First-principles data

optB88-vdW//rev-vdW-DF2 gives AlH(CH₃)₂(ads) → AlH(CH₃)(ads) + CH₃(ads) on θ-CuAl₂(001) (Al-terminated, Cu precoverage 21.9 nm⁻²) (surface cell area 1.46 nm²) (remark: the same calculation in rev-vdW-DF2 missed its lab check on clean surfaces' barriers; the surface itself rearranges; a bond is so stretched that an adsorbate may be little more than its pieces; the layer rearranges into a lower form than its reference; an adsorbed state may be short-lived; the layer has a lower arrangement that the search missed; counts from the reactant's rearranged layer; the top may be too high, as its layer is in a higher form than the reactant's; the layer is metastable; the top lies below the separated reactants or products) an activation energy of the reverse reaction from the separately adsorbed products of -0.09 eV.